Crystal  System  Functional  Remark  Solute energy at the most stable free-surface site on either side of the fracture, relative to substitutional solution in bulk Ir (negative = segregates) [eV]
Hf at the Σ11 (113)[1-10] symmetric tilt grain boundary in fcc Ir  one solute atom per 0.86 nm²  r²SCAN  not checked against measurements  -0.32